1. ZrGeTe (P4/nmm, tetragonal), (100) surface plane, 7.7 Å thick layer: PBE surface energy 1.10 J/m²
2. BiSbTe3 (R3m, rhombohedral), nanosheet, 2 ML: LDA (remark: doubtful) ionization energy 5.11 eV
3. β-Si3N4 (P63/m), neutral Si vacancy, 28-atom cell, N-rich: PBEsol formation energy 8.97 eV
4. 3C-SiC, (110) surface plane, H-passivated thin film, t = 7.7 Å: SCAN ionization energy 5.29 eV
5. ordered In0.25Ga0.25Al0.5P (R3m, rhombohedral), (11-20) surface plane, 5.9 Å thick layer: PBEsol electron affinity 5.04 eV
6. ZrTiInN (P-6m2, hexagonal), Cd replacing In (next to 6 In and 6 Ti), 1/8 substitution: PET-OMAD-S (machine-learned potential) substitution energy 0.46 eV
7. dhcp Al (P63/mmc), Pb substituting for Al (site 1 of 2), under +2% of biaxial strain in the (0001) plane, 1 in 36: PBE density of states within about 0.4 eV of the Fermi level 0.408 states/eV per atom
8. ordered Sc0.5Ga0.25Al0.25N (P3m1, trigonal), (11-20) surface plane, 6.6 Å thick layer: PBE electron affinity 1.96 eV